Formula	Symmetry	Functional	Volume [Å3/atom]
In3SbS3	Cm	DFT-LDA	28.5